Calculated properties

formula & space group & case & method & result \\
\hline
L10 NiCu & P4/mmm & +1% axial strain in the [110] direction & optB88-vdW & ⟨v$_F$⟩ 2.767 10⁵ m/s; strain energy per atom 0.361 meV/atom; uniaxial normal stress (compression negative) 0.872 GPa \\
Sn3S2Se4 & R3 & - & LDA (VWN) & computed energy gap 0.45 eV \\